Computed values

K3NaMgCl6 [R-3c] / r2SCAN+rVV10 / mean Bader atomic volume of potassium: 20.5 Å3 / mean Bader atomic volume of sodium: 9.5 Å3 / mean Bader atomic volume of magnesium: 5.4 Å3 / mean Bader atomic volume of chlorine: 33.4 Å3
LiBeN [P21/c] / DFT (r2SCAN) / mean Bader atomic volume of lithium: 3.0 Å3 / mean Bader atomic volume of beryllium: 1.7 Å3 / mean Bader atomic volume of nitrogen: 20.5 Å3
Mn2TiSe6 [C2/m] / r2SCAN+rVV10 / mean Bader atomic volume of manganese: 10.1 Å3 / mean Bader atomic volume of titanium: 9.5 Å3 / mean Bader atomic volume of selenium: 27.9 Å3
CaRh2GaGe [P4/nmm] / DFT (r2SCAN) / mean Bader atomic volume of calcium: 13.3 Å3 / mean Bader atomic volume of rhodium: 21.6 Å3 / mean Bader atomic volume of gallium: 15.5 Å3 / mean Bader atomic volume of germanium: 16.9 Å3
LaNi9Zn2 [P4/mbm] / DFT (r2SCAN) / mean Bader atomic volume of lanthanum: 19.0 Å3 / mean Bader atomic volume of nickel: 12.2 Å3 / mean Bader atomic volume of zinc: 12.6 Å3
K2MgSiSe4 [I-42m] / r2SCAN+rVV10 / mean Bader atomic volume of potassium: 19.9 Å3 / mean Bader atomic volume of magnesium: 6.9 Å3 / mean Bader atomic volume of silicon: 8.6 Å3 / mean Bader atomic volume of selenium: 38.1 Å3
RhPt3B2 [C2/m] / DFT (r2SCAN) / mean Bader atomic volume of rhodium: 14.5 Å3 / mean Bader atomic volume of platinum: 16.8 Å3 / mean Bader atomic volume of boron: 5.8 Å3
Sr5Si2I2 [Cmce] / r2SCAN+rVV10 / mean Bader atomic volume of strontium: 22.7 Å3 / mean Bader atomic volume of silicon: 48.6 Å3 / mean Bader atomic volume of iodine: 57.6 Å3